Computed values

β-Si3N4(0001) with 6.0 NH2/nm² and 6.0 NH/nm², band of the twist of CH2 bonded to C and Si (mixed with the rock of CH3 bonded to C; the lower in wavenumber of 2 such; one mode per cell) at the reacting site after the step N-H* + Si(nPr)Cl3 → N-Si(nPr)Cl2* + HCl, 1.5 nm² cell | r2SCAN+rVV10 (remark: not checked against measurements; the product may have lower forms) | absolute IR intensity A per cell (E-field perpendicular to the surface): 6.2 km/mol
unsupported (001) nanosheet comprising 2 cationic layers of m-HfO2 (P21/c), with 2 × (O replaced by 2 F) on each face per 26 Å² cell | LDA on r2SCAN+rVV10 geometries (remark: not checked against measurements) | surface energy (mean of both faces, relative to the crystal and free HF and H2O at 0 K): -1.02 J m⁻² | relative energy ΔE with the bulk m-phase (P21/c) and isolated HF and H2O at 0 K as reference states: -843.4 meV per cation | substitution energy per O replaced with 2 F, relative to the clean slab, with HF as reactant and H2O as by-product (negative if exothermic): -2.627 eV | absolute vacuum-level difference between the two surfaces: 0.00 eV